compound & symmetry & system & functional & remark & γ_surf [J m⁻²] \\
\hline
Fr2VOF5 & I4mm & (100) surface, 12.7 Å film & PET-MAD-S 1.6 (machine-learned potential) & - & 0.24 \\
Sr₂AgBi (110) & Fm3̄m & 8.4 Å slab & optB86b-vdW & doubtful: it includes the strain energy of another functional's geometry & 0.64 \\